{"formula": "Ti₃VC₄", "sg": "No. 221", "xc": "r²SCAN", "mean atomic volume [Å3/atom]": 10}